DFT results

NbCoPdSi2 (I-4m2)
functional: HSE12
remark: doubtful
mean atomic volume: 14 Å^3/atom

trigonal Si5Sn (No. 156)
functional: HSE06 hybrid DFT
mean atomic volume: 22 Å^3/atom

Cu2ZnCl4 (P-42m)
functional: GFN1-xTB (tight binding)
B0: 25 GPa

rhombohedral ordered Mg0.25Cd0.5Hg0.25O (No. 160)
functional: PBE0+SOC
theoretical direct band gap: 1.423 eV